Task: estimate the DFT (PBE) result for Mn3CuIn10 (P6_3/mmc).
Answer: formation energy from the elements 0.13 eV per atom

Q: What does DFT (r2SCAN) give for YAuTi2O6 (Pmn2_1)?
A: The formation energy from the elements is -2.86 eV per atom.

Q: What does optB88-vdW give for YPbAsI2 (P-6m2)?
A: The formation energy from the elements is -0.72 eV per atom.

Task: estimate the DFT (PBEsol) result for TiNiSi (P-62m).
Answer: formation energy from the elements -0.87 eV per atom

Q: What does PBE+D3(BJ) give for CuIn (R-3m) (remark: doubtful: it includes the strain energy of another functional's geometry)?
A: The formation energy from the elements is 0.22 eV per atom.

Task: estimate the SevenNet-l3i5 (machine-learned potential) result for Ni4Cd3Si3 (Pm).
Answer: formation energy from the elements -0.28 eV per atom

Q: What does MACE-MPA-0 (machine-learned potential) give for SnMgO2 (P21/m) (remark: doubtful: it includes the strain energy of another functional's geometry)?
A: The formation energy from the elements is -1.93 eV per atom.

Q: What does DFT (PBEsol) give for Bi2VAsO8 (I-4) (remark: doubtful: it includes the strain energy of another functional's geometry)?
A: The formation energy from the elements is -1.71 eV per atom.

Task: estimate the PW91 result for RbTlPtI6 (F-43m).
Answer: formation energy from the elements -0.73 eV per atom

Q: What does DFT (PBE) give for CoCu2Ag3In6 (P2/m)?
A: The formation energy from the elements is 0.04 eV per atom.

Q: What does PW91 give for LaHfNO2 (Pmma) (remark: doubtful: it includes the strain energy of another functional's geometry)?
A: The formation energy from the elements is -2.87 eV per atom.

Q: What does DFT (PBEsol) give for ordered CuAl0.25Ga0.75O2 (P-3m1)?
A: The formation energy from the elements is -1.59 eV per atom.

Task: estimate the DFT (r2SCAN) result for α-GeTe (R3m).
Answer: formation energy from the elements -0.04 eV per atom
Measurements on it find a formation enthalpy of -32.64 kJ/mol (298 K).

Task: estimate the DFT (PBE) result for ordered Na2S0.5Se0.5 (Amm2).
Answer: formation energy from the elements -0.97 eV per atom

Q: What does PET-OMat-S (machine-learned potential) give for NbSi4C5 (R3m)?
A: The formation energy from the elements is -0.09 eV per atom.

Q: What does DFT (PBE) give for TiNbO4 (Cmmm)?
A: The formation energy from the elements is -2.77 eV per atom.